Calculated properties

gas-phase electron-impact dissociative ionization FeF(CO)3 + e⁻ → F⁺ + Fe(CO)3 + 2e⁻; B2GP-PLYP-D3(BJ)//ωB97X-D3(BJ) (remark: not checked against measurements; a ground state's spin is unsure; spin-contaminated); thermochemical threshold energy at 0 K 21.27 eV
clean Ru(0001), C atom (in C2H6N; bonded to 3 H and N; one of 2 alike) of the adsorbed product of the step Ti(NMe2)4 → Ti(NMe2)3* + NMe2*, surface concentration Γ = 0.99 nm⁻²; r2SCAN ΔSCF on r2SCAN+rVV10 geometries (remark: its lab check passed, but had no case like this; the product may have lower forms); core-level C 1s binding energy (from the Fermi level, calibrated to one measured line) 285.25 eV
amorphous InGaZnO4 (cooled at 3 K/ps), O atom (bonded to 1 In, 1 Ga and 1 Zn; 2.71 Å from the defect) at an O vacancy holding one H (charge -1; as H on metal; the missing O was bonded to 1 In, 1 Ga and 2 Zn; nearest metals Zn at 1.6 Å, Zn at 1.9 Å, Ga at 2.2 Å, In at 2.6 Å and Ga at 3.0 Å); LAK on r2SCAN geometries (remark: such values missed their lab check; a learned potential made the glass; metals trap two of the electrons, and in HSE06 such forms are almost never as stable as charge +1); quadrupole coupling C_Q of ¹⁷O 4.03 MHz
diamond cubic Si (Fd-3m), Co-C pair (Co_i–C_Si), charge 0, spin 1/2, about C2v symmetry, nucleus: Si with 4 Si at 2.33 to 2.40 Å and 1 Co at 2.34 Å, 2.34 Å from the atom with the most spin, mean of 2 alike; DD-PBE0 on HSE06 geometries (remark: the isotropic part lacks core polarization); isotropic ²⁹Si hyperfine coupling a -2.84 MHz; axial ²⁹Si hyperfine coupling b (A∥ = a + 2b) -4.74 MHz
wurtzite AlN with B on 16.7% of the cation sites, with the dopants filling whole columns along c, stress-free, Al40B8N48 cell, lowest unconstrained path found for polarization reversal in 48 formula units; r2SCAN+rVV10 (remark: not checked against measurements); switching barrier 90.1 meV per formula unit
monoclinic HfO2, interstitial Co atom (Co_i), charge +3, spin 1, about Ci symmetry, nucleus: O with 1 Co at 1.84 Å and 3 Hf at 2.19 to 2.28 Å, 1.84 Å from the atom with the most spin, mean of 2 alike; HSE06; principal ¹⁷O hyperfine value (smallest in size) -2.56 MHz; principal ¹⁷O hyperfine value (middle in size) 4.06 MHz; principal ¹⁷O hyperfine value (largest in size) -9.32 MHz; core-polarization part of the isotropic ¹⁷O hyperfine coupling -0.86 MHz
Si0.5Ge0.5(100)-(2×1):H surface with one H bonded to each dimer atom, recoil ejection of SiH from the surface, recoil group: whole SiH, direction: outward normal, Si-Ge bonds to surface: 3, depth of group's Si below highest atom: 1.47 Å, cell: 1.22 nm², temperature: 0 K; r2SCAN (remark: Bader's method divides the host's own bonds unreliably); Bader charge of the kicked Si (before the kick) 0.91 e; mean Bader charge of the Ge bonded to it (before the kick) -0.13 e
the aqueous half-reaction [Cu(CHO2)(H2O)5]⁺ + e⁻ ⇌ [Cu(CHO2)(H2O)2] + 3 H2O, ligand, in any protonation state: formate; ωB97M-V/SMD//B3LYP-D4 with no outer waters and a literature proton hydration energy (remark: this method missed its lab check; the method's mean absolute error on like measurements is 0.49 V); standard reduction potential vs SHE 0.58 V
Mo self-diffusion along the Σ9 (114)[1-10] symmetric tilt grain boundary in bcc Mo; r2SCAN (remark: this method missed its lab check); formation energy of the Mo vacancy 1.67 eV; formation energy of the Mo self-interstitial 1.59 eV
InCl3 on the (0001) face of low-quartz SiO2 bearing 9.7 geminal silanol groups per nm², adsorbed without dissociation, 0.70/nm²; r2SCAN+rVV10; deformation energy of the surface 0.47 eV; deformation energy of the adsorbate 0.17 eV; interaction energy of the deformed adsorbate and surface -1.94 eV; nonlocal dispersion term of the adsorption energy -0.33 eV; zero-point energy change on adsorption 0.02 eV; highest harmonic wavenumber of the adsorbate 379 cm-1
the reaction CH3CH2CH2C* → CH3CH2CHC* + H* on Al-terminated γ-TiAl(110); optB88-vdW//rev-vdW-DF2 (remark: the same calculation in rev-vdW-DF2 missed its lab check); activation barrier from the adsorbed reactant 0.94 eV
Nb on W's site beside an adatom of H in free-standing monolayer 2H-WSe2; r2SCAN+rVV10 (remark: the same atoms are lower as another defect; not checked against measurements); formation energy when neutral (from bcc Nb, H2 gas and bcc W) -0.41 eV